DFT results

PET-OMat-S (machine-learned potential) run on Ti5In3 (space group Cmmm, No. 65) finished: ΔH_f = -0.12 eV per atom
PET-MAD-S 1.6 (machine-learned potential) run on Zr4AlCdC2 (space group P-6m2, No. 187) finished: C44 = 37.03 GPa, Poisson's ratio (Voigt–Reuss–Hill average) = 0.268, speed of sound (longitudinal, polycrystalline) = 5.565 km s⁻¹, polycrystalline transverse sound velocity = 3.131 km s⁻¹, Debye temperature from elastic constants = 396.9 K
TM run on MoSi2-type Cr2Al, +1% strain applied along the [001] axis finished: atomic volume = 12.3 Å³/atom
SOGGA run on FeAu9Cu2 (space group P4/mmm, No. 123), cell parameters taken from FePt9Cu2 finished: calculated E_gap = 0.00 eV
HSE06 run on Sr3AsClBr2 (space group P4/mmm), -1% biaxial strain in the (001) plane finished: calculated direct band gap = 2.267 eV, reciprocal of the direction-averaged inverse hole effective mass = 0.406 m_0, strain energy E_s = 2.138 meV per atom, half-trace of the in-plane stress tensor (compression negative) = -0.919 GPa
r²SCANh run on HfSn2TiS8 (space group C2/m) finished: calculated direct band gap = 1.038 eV
r2SCAN run on TaZnPd6 (space group P-6m2, No. 187) finished: density of states N(E) averaged over approximately E_F ± 0.2 eV = 0.277 states/eV per atom
r2SCAN run on post-perovskite MgGeO3, +1% isotropic strain within the (001) plane finished: strain energy E_s = 2.192 meV per atom, half-trace of the in-plane stress tensor (compression negative) = 4.302 GPa